Formula & Case & Method & Remark & Result \\
\hline
unmodified GaN (10$\bar{1}$0) surface & ordered monolayer of the sulfonic acid C8H18O3S (R-SO3H → RSO3* + H*, R = octyl, H* on a surface anion), grafting density 4.06 molecules/nm², 2 per simulation cell & BEEF-vdW on rev-vdW-DF2 geometries & not checked against measurements & per-molecule reaction energy ΔE$_{r}$ (from the uncoated surface and gaseous reactant, ΔE$_{r}$ < 0 favorable) -3.67 eV \\
clean Ta(110) & ordered monolayer of the carboxylic acid C12H24O2 (R-COOH → RCOO* + ½ H2, R = undecyl), grafting density 3.72 molecules/nm², 2 per simulation cell & rev-vdW-DF2 & not checked against measurements; a carboxylate has bent over, and binds through its carbon too & per-molecule reaction energy ΔE$_{r}$ (from the uncoated surface and gaseous reactant, ΔE$_{r}$ < 0 favorable) -4.35 eV; reaction energy per unit area relative to the uncoated surface and gas-phase molecules (negative = favorable) -16.2 eV/nm² \\
clean Co(0001) & ordered monolayer of the phosphonic acid C10H6F17O3P (R-PO(OH)2 → RPO3H* + ½ H2, R = 1H,1H,2H,2H-perfluorodecyl), grafting density 3.81 molecules/nm², 2 per simulation cell & r2SCAN+rVV10 on rev-vdW-DF2 geometries & not checked against measurements & per-molecule reaction energy ΔE$_{r}$ (from the uncoated surface and gaseous reactant, ΔE$_{r}$ < 0 favorable) -2.72 eV; work function of the unfunctionalized surface 5.12 eV \\
unmodified AlN (10$\bar{1}$0) surface & ordered monolayer of the amine C6H7N (R-NH2 → RNH2*, R = phenyl), grafting density 4.32 molecules/nm², 2 per simulation cell & rev-vdW-DF2 & not checked against measurements; protons moved, so the layer isn't quite the equation's product & per-molecule reaction energy ΔE$_{r}$ (from the uncoated surface and gaseous reactant, ΔE$_{r}$ < 0 favorable) -2.86 eV; reaction energy per unit area relative to the uncoated surface and gas-phase molecules (negative = favorable) -12.4 eV/nm² \\
bare rutile GeO$_{2}$(110) & ordered monolayer of the phosphonic acid C8H19O3P (R-PO(OH)2 → RPO3H* + H*, R = octyl, H* on a surface anion), grafting density 2.8 molecules/nm², 1 per simulation cell & rev-vdW-DF2 & not checked against measurements; sensitive to the slab's thickness & per-molecule reaction energy ΔE$_{r}$ (from the uncoated surface and gaseous reactant, ΔE$_{r}$ < 0 favorable) -3.53 eV; reaction energy per unit area relative to the uncoated surface and gas-phase molecules (negative = favorable) -9.9 eV/nm² \\
bare TiN(100) & ordered monolayer of the carboxylic acid C12H25NO2 (R-COOH → RCOO* + ½ H2, R = 11-aminoundecyl), 3.2 molecules per nm², 2 per cell & BEEF-vdW on rev-vdW-DF2 geometries & not checked against measurements & per-molecule reaction energy ΔE$_{r}$ (from the uncoated surface and gaseous reactant, ΔE$_{r}$ < 0 favorable) -2.83 eV; work function of the unfunctionalized surface 3.14 eV \\
clean Pt(111) & ordered monolayer of the phosphonic acid C6H2F5O3P (R-PO(OH)2 → RPO3H* + ½ H2, R = pentafluorophenyl), grafting density 3 molecules/nm², 1 per simulation cell & BEEF-vdW on rev-vdW-DF2 geometries & not checked against measurements & per-molecule reaction energy ΔE$_{r}$ (from the uncoated surface and gaseous reactant, ΔE$_{r}$ < 0 favorable) -0.60 eV; work function of the unfunctionalized surface 5.92 eV \\
clean Rh(111) & ordered monolayer of the thiol C10H5F17S (R-SH → RS* + ½ H2, R = 1H,1H,2H,2H-perfluorodecyl), grafting density 2.68 molecules/nm², 1 per simulation cell & optB88-vdW on rev-vdW-DF2 geometries & not checked against measurements & per-molecule reaction energy ΔE$_{r}$ (from the uncoated surface and gaseous reactant, ΔE$_{r}$ < 0 favorable) -3.06 eV \\
bare rutile TiO2(110) & ordered monolayer of the sulfonic acid C4H10O3S (R-SO3H → RSO3* + H*, R = butyl, H* on a surface anion), 2.61 molecules per nm², 1 per cell & optB88-vdW on rev-vdW-DF2 geometries & not checked against measurements; sensitive to the slab's thickness & per-molecule reaction energy ΔE$_{r}$ (from the uncoated surface and gaseous reactant, ΔE$_{r}$ < 0 favorable) -2.76 eV \\
clean (1$\bar{1}$02) facet of α-phase Al$_{2}$O$_{3}$ & ordered monolayer of the phosphonic acid C12H27O3P (R-PO(OH)2 → RPO3H* + H*, R = dodecyl, H* on a surface anion), grafting density 4.11 molecules/nm², 1 per simulation cell & rev-vdW-DF2 & not checked against measurements & per-molecule reaction energy ΔE$_{r}$ (from the uncoated surface and gaseous reactant, ΔE$_{r}$ < 0 favorable) -4.91 eV; reaction energy per unit area relative to the uncoated surface and gas-phase molecules (negative = favorable) -20.2 eV/nm² \\
bare RuAl(110) & ordered monolayer of the alcohol C18H38O (R-OH → RO* + ½ H2, R = octadecyl), 3.19 molecules per nm², 2 per cell & BEEF-vdW on rev-vdW-DF2 geometries & not checked against measurements; r2SCAN+rVV10's magnetism here may be an artefact & per-molecule reaction energy ΔE$_{r}$ (from the uncoated surface and gaseous reactant, ΔE$_{r}$ < 0 favorable) -1.84 eV; work function of the unfunctionalized surface 4.92 eV \\
bare Ni(111) & ordered monolayer of the carboxylic acid C12H25NO2 (R-COOH → RCOO* + ½ H2, R = 11-aminoundecyl), 5.5 molecules per nm², 2 per cell & BEEF-vdW on rev-vdW-DF2 geometries & not checked against measurements & per-molecule reaction energy ΔE$_{r}$ (from the uncoated surface and gaseous reactant, ΔE$_{r}$ < 0 favorable) -1.23 eV; work function of the unfunctionalized surface 5.28 eV \\
clean Ru(0001) & ordered monolayer of the phosphonic acid C10H6F17O3P (R-PO(OH)2 → RPO3H* + ½ H2, R = 1H,1H,2H,2H-perfluorodecyl), grafting density 2.27 molecules/nm², 1 per simulation cell & optB88-vdW on rev-vdW-DF2 geometries & not checked against measurements & per-molecule reaction energy ΔE$_{r}$ (from the uncoated surface and gaseous reactant, ΔE$_{r}$ < 0 favorable) -2.76 eV \\
bare β-Ga2O3(010) & ordered monolayer of the phosphonic acid C18H39O3P (R-PO(OH)2 → RPO3H* + H*, R = octadecyl, H* on a surface anion), 1.46 molecules per nm², 1 per cell & optB88-vdW on rev-vdW-DF2 geometries & not checked against measurements; the uncoated surface has a lower, rebuilt form; protons moved, so the layer isn't quite the equation's product & per-molecule reaction energy ΔE$_{r}$ (from the uncoated surface and gaseous reactant, ΔE$_{r}$ < 0 favorable) -6.24 eV \\
pristine Ta-terminated θ-TaN (0001) surface & ordered monolayer of the phosphonic acid C10H6F17O3P (R-PO(OH)2 → RPO3H* + ½ H2, R = 1H,1H,2H,2H-perfluorodecyl), grafting density 2.69 molecules/nm², 1 per simulation cell & optB88-vdW on rev-vdW-DF2 geometries & not checked against measurements; the uncoated surface has a lower, rebuilt form; a packing that reacted further is lower, so the layer may not last & per-molecule reaction energy ΔE$_{r}$ (from the uncoated surface and gaseous reactant, ΔE$_{r}$ < 0 favorable) -4.11 eV \\
bare rutile SnO$_{2}$(110) & ordered monolayer of the sulfonic acid C18H38O3S (R-SO3H → RSO3* + H*, R = octadecyl, H* on a surface anion), grafting density 4.66 molecules/nm², 2 per simulation cell & optB88-vdW on rev-vdW-DF2 geometries & not checked against measurements; sensitive to the slab's thickness; not every molecule is bonded to the surface & per-molecule reaction energy ΔE$_{r}$ (from the uncoated surface and gaseous reactant, ΔE$_{r}$ < 0 favorable) -4.30 eV \\
bare Ir(111) & ordered monolayer of the alkyne C10H18 (R-C≡CH → RCC* + ½ H2, R = octyl), 5.24 molecules per nm², 1 per cell & BEEF-vdW on rev-vdW-DF2 geometries & not checked against measurements; a thicker slab probably binds a little more strongly & per-molecule reaction energy ΔE$_{r}$ (from the uncoated surface and gaseous reactant, ΔE$_{r}$ < 0 favorable) -1.56 eV \\
bare tetragonal SrTiO3(001), TiO2-ended & ordered monolayer of the thiol C18H38S (R-SH → RS* + H*, R = octadecyl, H* on a surface anion), 4.95 molecules per nm², 3 per cell & rev-vdW-DF2 & not checked against measurements; protons moved, so the layer isn't quite the equation's product & per-molecule reaction energy ΔE$_{r}$ (from the uncoated surface and gaseous reactant, ΔE$_{r}$ < 0 favorable) -2.54 eV; reaction energy per unit area relative to the uncoated surface and gas-phase molecules (negative = favorable) -12.6 eV/nm² \\
Ge(111):H (1 H per topmost Ge) & ordered monolayer of the alkene C12H7F17 (Ge-H* + R-CH=CH2 → Ge-CH2CH2R*, R = 1H,1H,2H,2H-perfluorodecyl), grafting density 2.89 molecules/nm², 2 per simulation cell & optB88-vdW on rev-vdW-DF2 geometries & not checked against measurements & per-molecule reaction energy ΔE$_{r}$ (from the uncoated surface and gaseous reactant, ΔE$_{r}$ < 0 favorable) -2.46 eV \\
clean Al(111) & ordered monolayer of the sulfonic acid C8H18O3S (R-SO3H → RSO3* + ½ H2, R = octyl), grafting density 3.63 molecules/nm², 1 per simulation cell & optB88-vdW on rev-vdW-DF2 geometries & not checked against measurements; a thicker slab binds a little more weakly & per-molecule reaction energy ΔE$_{r}$ (from the uncoated surface and gaseous reactant, ΔE$_{r}$ < 0 favorable) -3.16 eV \\
clean Au(111) & ordered monolayer of the phosphonic acid C18H39O3P (R-PO(OH)2 → RPO3* + H2, R = octadecyl), grafting density 3.43 molecules/nm², 1 per simulation cell & rev-vdW-DF2 & not checked against measurements; without the herringbone reconstruction & per-molecule reaction energy ΔE$_{r}$ (from the uncoated surface and gaseous reactant, ΔE$_{r}$ < 0 favorable) -0.17 eV; reaction energy per unit area relative to the uncoated surface and gas-phase molecules (negative = favorable) -0.6 eV/nm²; work function of the unfunctionalized surface 5.47 eV \\
bare Cu(110) & ordered monolayer of the phosphonic acid C8H19O3P (R-PO(OH)2 → RPO3H* + ½ H2, R = octyl), 4.46 molecules per nm², 2 per cell & optB88-vdW on rev-vdW-DF2 geometries & not checked against measurements; a thicker slab binds a little more weakly & per-molecule reaction energy ΔE$_{r}$ (from the uncoated surface and gaseous reactant, ΔE$_{r}$ < 0 favorable) -2.97 eV \\
pristine (10$\bar{1}$0) surface of wurtzite ZnO & ordered monolayer of the thiol C12H23F3S (R-SH → RS* + H*, R = 12,12,12-trifluorododecyl, H* on a surface anion), grafting density 2.98 molecules/nm², 1 per simulation cell & r2SCAN+rVV10 on rev-vdW-DF2 geometries & not checked against measurements & per-molecule reaction energy ΔE$_{r}$ (from the uncoated surface and gaseous reactant, ΔE$_{r}$ < 0 favorable) -3.06 eV \\
clean Re(0001) & ordered monolayer of the thiol C10H5F17S (R-SH → RS* + ½ H2, R = 1H,1H,2H,2H-perfluorodecyl), grafting density 3.05 molecules/nm², 1 per simulation cell & BEEF-vdW on rev-vdW-DF2 geometries & not checked against measurements & per-molecule reaction energy ΔE$_{r}$ (from the uncoated surface and gaseous reactant, ΔE$_{r}$ < 0 favorable) -2.47 eV; work function of the unfunctionalized surface 5.23 eV \\